formula, space group, system, theory, remark, result
Mg2Sn2P3As, C2, "In_Mg defect, site fraction 1/12", r2SCAN, -, unit-cell parameter a 13.10 Å; lattice constant b 5.939 Å; lattice parameter c 5.966 Å; average distance from the dopant site to its 4 nearest neighbors 2.599 Å; ΔV/V (per-atom volumes) 0.930 %
Cs2CaZn2S4, C2/m, -, HSE06, -, ΔEf -1.39 eV per atom
Sc2Pt3Al, R-3m, "neutral Sc-on-Al antisite, 24-atom cell", r2SCAN, -, DOS near EF (about ±0.4 eV) 0.539 states/eV per atom
Zn2SiO4, I-42m, "(100)-oriented surface, slab thickness = 7.1 Å", LDA, doubtful: it includes the strain energy of another functional's geometry, γ_surf 1.05 J m-2